DFT results

Formula & System & Functional & Shortest F–Cu interatomic distance involving the solute [Å] & Atoms-in-molecules (AIM) charge of the F solute atom [e] & Voronoi cell volume of the F solute [Å³] \\
\hline
F at the Cu Σ3 (111)[11̄0] symmetric tilt GB (fcc) & lowest-energy site, one solute atom per 0.66 nm² & r²SCAN & 2.28 & -0.75 & 11.7 \\